DFT results

SevenNet-0 (machine-learned potential) gives Sn8S2Se3Te3 [Pmm2] (-2% biaxial strain in the (010) plane) an energy relative to the unstrained cell of 3.018 meV/atom and a mean in-plane stress, positive in tension of -0.797 GPa.

GFN1-xTB (tight binding) gives Ga3AlP4 [Pmm2] (-3% uniaxial strain along [001], other dimensions held) an energy relative to the unstrained cell of 6.649 meV/atom and a uniaxial stress, positive in tension of -3.232 GPa.

rigid-ion Morse (force field) predicts that ZnSnO3 [C2/m] (+3% uniaxial strain along [001]) has an energy relative to the unstrained cell of 4.146 meV/atom and a uniaxial stress, positive in tension of 3.761 GPa.

PBEsol gives Cs2TeI6 [Fm-3m] (+3.6% shear strain between [110] and [001]) an energy relative to the unstrained cell of 1.349 meV/atom and a shear stress of 0.278 GPa.

SevenNet-0 (machine-learned potential) predicts that RbAgF3 (rubidium silver fluoride) [#221] (+1% strain along the [111] axis, no transverse cell relaxation) has an energy relative to the unstrained cell of 0.267 meV/atom and a uniaxial stress, positive in tension of 0.485 GPa.

MACE-MPA-0+D3(BJ) (machine-learned potential) gives Sn2GeSe6 [#162] ((0001) plane strained biaxially by +2.4%, remaining dimensions unchanged) an energy relative to the unstrained cell of 10.50 meV/atom and a mean in-plane stress, positive in tension of 2.698 GPa.

PET-MAD-S 1.6+D3(BJ) (machine-learned potential) predicts that ordered Sc0.5In0.5N [#166] (+2.4% strain along the [1-100] axis, no transverse cell relaxation) has an energy relative to the unstrained cell of 7.980 meV/atom and a uniaxial stress, positive in tension of 8.846 GPa.

PET-MAD-S 1.6 (machine-learned potential) gives δ-MoN [P63mc] (-3% uniaxial strain along [1-100], other dimensions held) (remark: doubtful: the cells may differ in a second way, such as a distortion that only some of them made, so their differences needn't come from the stated change) an energy relative to the unstrained cell of 2.952 meV/atom and a uniaxial stress, positive in tension of -13.03 GPa.

MACE-MPA-0 (machine-learned potential) gives YLuO3 (yttrium lutetium oxide) [#156] (+2.4% uniaxial strain parallel to [0001]) an energy relative to the unstrained cell of 3.302 meV/atom and a uniaxial stress, positive in tension of 3.339 GPa.

PET-MAD-S 1.6+D3(BJ) (machine-learned potential) predicts that LiHgP (lithium mercury phosphide) [#216] (biaxially strained by +3% in the (111) plane) has an energy relative to the unstrained cell of 12.52 meV/atom and a mean in-plane stress, positive in tension of 3.408 GPa.

PET-MAD-S 1.6+D3(BJ) (machine-learned potential) gives Mo2SSe2Te [#156] (biaxially strained by -0.75% in the (0001) plane) an energy relative to the unstrained cell of 1.357 meV/atom and a mean in-plane stress, positive in tension of -1.372 GPa.

PET-OMat-S (machine-learned potential) gives Ag3Cu2NiSn2 intermetallic [#25] (biaxially strained by -1.5% in the (010) plane) an energy relative to the unstrained cell of 2.685 meV/atom and a mean in-plane stress, positive in tension of -1.679 GPa.

MACE-MPA-0 (machine-learned potential) predicts that LaYSc2O6 (lanthanum yttrium scandium oxide) [#121] (biaxially strained by +1.5% in the (110) plane) has an energy relative to the unstrained cell of 6.126 meV/atom and a mean in-plane stress, positive in tension of 4.843 GPa.

PET-MAD-S 1.6+D3(BJ) (machine-learned potential) predicts that ordered W0.5Mo0.5Se2 [#187] (biaxially strained by +2.4% in the (0001) plane) has an energy relative to the unstrained cell of 14.70 meV/atom and a mean in-plane stress, positive in tension of 4.596 GPa.

LDA predicts that InBr (indium monobromide) [#63] (+1% uniaxial strain parallel to [100]) has an energy relative to the unstrained cell of 0.106 meV/atom and a uniaxial stress, positive in tension of 0.162 GPa.

PBE gives KAg3Se2 (potassium silver selenide) [#12] (biaxially strained by +3% in the (010) plane) an energy relative to the unstrained cell of 6.363 meV/atom and a mean in-plane stress, positive in tension of 1.312 GPa.

LDA predicts that NiAs-type SnCu [#194] (-4.5% uniaxial strain parallel to [0001]) (remark: doubtful) has an energy relative to the unstrained cell of 20.60 meV/atom.

PBE predicts that ordered Cd0.25Zn0.75O [#38] (biaxially strained by +3% in the (001) plane) has an energy relative to the unstrained cell of 5.498 meV/atom and a mean in-plane stress, positive in tension of 2.175 GPa.

PET-OMat-S (machine-learned potential) predicts that In2AlPAs2 [#44] ([010]–[001] shear strain: +4.5%) has an energy relative to the unstrained cell of 6.910 meV/atom and a shear stress of 1.873 GPa.

GFN1-xTB (tight binding) predicts that BN (boron nitride) [#187] (biaxially strained by +0.8% in the (0001) plane) has an energy relative to the unstrained cell of 3.887 meV/atom and a mean in-plane stress, positive in tension of 8.245 GPa.

PET-OMat-S (machine-learned potential) predicts that KLaMg2O4 [P4/mmm] (+3% biaxial strain in the (001) plane, other dimensions held) has an energy relative to the unstrained cell of 23.52 meV/atom and a mean in-plane stress, positive in tension of 7.823 GPa.

MACE-MPA-0 (machine-learned potential) gives ordered Ge0.5Si0.5C [#156] (biaxially strained by +3.6% in the (11-20) plane) an energy relative to the unstrained cell of 37.54 meV/atom and a mean in-plane stress, positive in tension of 13.88 GPa.

GFN1-xTB (tight binding) gives ordered In0.5Ga0.5N [#8] (+1% strain along the [001] axis, no transverse cell relaxation) an energy relative to the unstrained cell of 0.626 meV/atom and a uniaxial stress, positive in tension of 1.340 GPa.

PBEsol gives SnSb (tin antimonide) [#53] (biaxially strained by -3% in the (001) plane) (remark: doubtful) an energy relative to the unstrained cell of 12.20 meV/atom.

PBEsol predicts that CsW3Cl9 (cesium tungsten chloride) [#147] (biaxially strained by +0.8% in the (0001) plane) has an energy relative to the unstrained cell of 0.042 meV/atom and a mean in-plane stress, positive in tension of 0.129 GPa.

SevenNet-0 (machine-learned potential) gives Ga2AsBi [P-4m2] (-2.25% biaxial strain in the (110) plane, other dimensions held) an energy relative to the unstrained cell of 8.614 meV/atom and a mean in-plane stress, positive in tension of -2.291 GPa.

EAM (force field) predicts that Fe2CoPd2Ni intermetallic [#38] (+3% strain along the [010] axis, no transverse cell relaxation) has an energy relative to the unstrained cell of 6.984 meV/atom and a uniaxial stress, positive in tension of 5.790 GPa.

PET-OMAD-S (machine-learned potential) predicts that In2Ga5AlN8 (indium gallium aluminum nitride) [#156] (biaxially strained by +1.6% in the (0001) plane) has an energy relative to the unstrained cell of 6.464 meV/atom and a mean in-plane stress, positive in tension of 5.162 GPa.

GFN1-xTB (tight binding) gives TiO2 (titanium(IV) oxide) [#180] ((10-10) plane strained biaxially by +2%, remaining dimensions unchanged) an energy relative to the unstrained cell of 5.646 meV/atom and a mean in-plane stress, positive in tension of 2.571 GPa.

PBEsol predicts that Ba2SrTi3O9 [Cmm2] (-1.2% biaxial strain in the (010) plane) has an energy relative to the unstrained cell of 3.508 meV/atom and a mean in-plane stress, positive in tension of -3.728 GPa.

PBEsol predicts that HfSiO4 [Fmmm] (+1.2% biaxial strain in the (100) plane) has an energy relative to the unstrained cell of 2.391 meV/atom and a mean in-plane stress, positive in tension of 1.485 GPa.

PET-OMat-S+D3(BJ) (machine-learned potential) gives In3Sb3SeTe8 [#8] (biaxially strained by +0.8% in the (001) plane) an energy relative to the unstrained cell of 0.660 meV/atom and a mean in-plane stress, positive in tension of 0.434 GPa.